First-principles data

zinc tungsten sulfide (ZnW<sub>2</sub>S<sub>7</sub>) (C2); r2SCAN+D4; calculated band gap: 1.22 eV
TiNb<sub>3</sub>Cu<sub>2</sub> intermetallic (P4mm); r2SCAN; volume: 15.8 Å³/atom
Sn knocked out of Si at +1.5% strain; VASP (LDA); displacement threshold: 12.4 eV; least electron energy that displaces: 463 keV; energy of the Frenkel pair: 6.86 eV; pair's relaxation volume: -9.58 Å³
L12 Pt<sub>3</sub>Ti; PBE; net moment: 0.00 μB/atom
AlTi<sub>2</sub>N MAX phase, (10-12) surface; r2SCAN+rVV10; surface energy: 2.46 J/m2
lithium lutetium oxide (LiLuO<sub>2</sub>) (I4<sub>1</sub>/amd); DD-r2SCANH with spin-orbit coupling; calculated band gap: 7.18 eV
sodium tantalum molybdenum oxide (NaTaMoO<sub>6</sub>) (Ima2); r2SCAN+U; volume: 15.6 Å³/atom
PdCd (P4/mmm); PBE; energy of formation: -0.42 eV/atom
Mo2Au6AlC (Pmm2), (010) surface; r2SCAN; surface energy: 0.80 J/m2
Si<sub>4</sub>BC<sub>4</sub>P (P3m1); r2SCAN; calculated band gap: 0.82 eV
beryllium-doped BAs with a dopant concentration of 10^19.42 cm⁻³, annealed at 575 °C after growth at 775 °C, an anion share of 0 and a hydrogen partial pressure of 10^−3 bar; VASP (PBEsol with hybrid band edges); log10 of the holes per cm³: 19.42; acceptor level: 0.0474 eV; log10 of the compensating charge per cm³: 12.01; supersaturation: 0.231 eV
thallium gallium chloride (TlGaCl<sub>4</sub>) (I-42m); HSE06; calculated band gap: 5.26 eV
Na3VO4 (Pnma), no spin; r2SCAN; density: 3.10 g/cm³; cohesive energy: 4.73 eV/atom; vs experiment: Na3VO4 (cubic): density = 2.722 g/cm³
VMo intermetallic (P4/nmm), (110) surface; PBE; surface energy: 2.72 J/m2
Si: the Si(001) surface with 1 Ga and 3 H added, structure 65fbe1; r2SCAN; energy from the start: -0.36 eV
aluminum molybdenum rhenium oxide (AlMoReO<sub>8</sub>) (P3m1); LDA; net moment: 0.00 μB/atom
CN|Si4|CH3 at −2.5% strain with 22×10¹² electrons per cm²; VASP (PBE, rigid bands); Stark shift of the gap: -37 meV; gate voltage: -1.51 V; capacitance-equivalent thickness: 1.78 nm
LiBaPt2Al2 (P-3m1), (01-12) surface; r2SCAN+rVV10; surface energy: 1.08 J/m2
BaSiAs<sub>2</sub> (I-4m2); r2SCAN; density: 5.12 g/cm³; energy above competing phases: 185 meV/atom; cohesive energy: 3.74 eV/atom
Cd<sub>2</sub>SF<sub>2</sub> (P-3m1), (01-13) surface; r2SCAN+rVV10; surface energy: 0.73 J/m2
Cu<sub>4</sub>Br<sub>3</sub>Cl (P-43m); r2SCAN+rVV10; calculated least direct gap: 0.90 eV
CuGa (C2/m), (010) surface; learned potential, on a structure that it relaxed and DFT didn't; adsorption energy of H by a learned potential, which relaxed the structure: -0.11 eV; adsorption energy of CH3 by a learned potential, which relaxed the structure: 0.67 eV; adsorption energy of H less that of CH3 by a learned potential, which relaxed the structure: -0.78 eV
rubidium potassium iodide (RbKI<sub>2</sub>) (Fm-3m); r2SCAN+rVV10; calculated band gap: 4.12 eV
vanadium tungsten molybdenum arsenide (VW<sub>6</sub>Mo<sub>2</sub>As) (P4/nmm); r2SCAN, with faces that a learned potential relaxed and DFT didn't; formation energy of a 5 nm particle, from slabs that a learned potential relaxed and DFT didn't: 0.160 eV per atom